Computed values

r2SCAN+rVV10 run on Ba12Ga3O4 (Im-3), (110) facet finished: surface energy = 0.48 J/m2
DFT (r2SCAN) run on RuIn2 (P4/mmm), (100) facet finished: surface energy = 1.15 J/m2
r2SCAN+rVV10 run on TiGe (Pnma), (110) facet finished: surface energy = 1.66 J/m2
DFT (r2SCAN) run on ordered Ba0.75Sr0.25MoO4 (P1), (10-2) facet finished: surface energy = 0.52 J/m2
DFT (r2SCAN) run on Ba17SrCr12S36 (C2), (201) facet (remark: may be polar) finished: surface energy = 0.69 J/m2
r2SCAN+D4 run on Bi3SbS6 (P21/m), (10-1) facet finished: surface energy = 0.31 J/m2
r2SCAN+rVV10 run on ordered Cd0.75Zn0.25Te (I-42m), (103) facet finished: surface energy = 0.52 J/m2
r2SCAN+rVV10 run on K2UF6 (P-62m), (10-10) facet finished: surface energy = 0.45 J/m2